DFT results

compound, symmetry, system, method, ionization energy [eV]
alpha-quartz-type AlO4P (01-12) surface, -, -, DFT-r2SCAN, 8.26
zincblende BeTe (110) surface, -, -, r2SCAN+rVV10, 5.48
O7Ta2Zn2 (011) surface, "P-1, no. 2", -, DFT-r2SCAN, 7.05
Na4CdO3, P21/c, (21-1) surface, r2SCAN+rVV10, 3.27